* cubic Ba$_2$FeScO$_6$ (barium iron scandium oxide) (Fm$\bar{3}$m), at a temperature of 300 K: r2SCAN+U frequency at which the normalised accumulated lattice thermal conductivity for 100 nm crystallites reaches 50% 93 1/cm, frequency at which the normalised accumulated lattice thermal conductivity for 100 nm crystallites reaches 90% 287 1/cm
* orthorhombic TiRu$_3$O$_8$ (titanium ruthenium oxide) (Immm), at a temperature of 600 K: r2SCAN (remark: metallic, and in good metals electrons carry most of the heat; the lattice part leaves out scattering by electrons, so may be too high) lattice thermal conductivity κ$_L$ in the a direction 8.7 W/m-K, κ$_{lat}$ (b axis) 6.8 W/m-K, lattice thermal conductivity κ$_l$ in the c direction 8.2 W/m-K
* rhombohedral potassium chromium disulfide (KCrS$_2$) (R$\bar{3}$m), at a temperature of 600 K: r2SCAN phononic part of the thermal conductivity 4.5 W/m-K, κ$_L$ (isotopically pure) 4.5 W/m-K, κ$_{lat}$ (grain size 100 nm) 3.8 W/m-K, lattice thermal diffusivity 2.3 mm²/s, isochoric heat capacity Cv 1.98 MJ/(m³ K), C$_v$-weighted anharmonic phonon linewidth as % of frequency 2.5
* SmAlO3 (Pnma), at 300 K: r2SCAN frequency at which the normalised accumulated lattice thermal conductivity for 100 nm crystallites reaches 50% 100 1/cm, frequency at which the normalised accumulated lattice thermal conductivity for 100 nm crystallites reaches 90% 498 1/cm